Q: What does PBE+D3(BJ) give for ordered Sn0.75Si0.25 [P3m1, #156] (remark: doubtful: it includes the strain energy of another functional's geometry)?
A: The formation energy from the elements is 0.14 eV per atom.